Task: estimate the r²SCAN+SOC result for ZrPdAg [I4mm, #107] (remark: doubtful: it includes the strain energy of another functional's geometry).
Answer: formation energy -0.48 eV per atom

Q: What does PBEsol+DMFT give for an Al-on-Fe substitution (AlFe) (next to 8 Fe and 4 Mn) in Mn3Fe3Pt2Ni2 [P4mm, #99] (16.7% Al)?
A: The largest lasting moment of a d shell in the paramagnet is 3.541 μB and the largest instantaneous moment of a d shell is 3.699 μB.

Task: estimate the vdW-DF result for the Ti4PdS8(001) surface [I-4m2, #119] (9.9 Å film) (remark: doubtful).
Answer: work function 5.38 eV

Q: What does HSE06 give for CaMgLa4Zn6 [I4/mmm]?
A: The formation energy is -0.27 eV per atom.